Computed values

Pb3Sn3TeSe5 in Cm by DFT-PBEsol -> formation energy referenced to the P-3m1 phases of PbSnTe₂ and PbSnSe₂ 4.943 meV/atom